DFT results

formula & symmetry & method & mean atomic volume [Å³/atom] \\
\hline
Mo2S3Se & P3m1, No. 156 & rVV10 & 19.0 \\
InGaS2 & P63mc, No. 186 & r2SCAN+rVV10 & 23.9 \\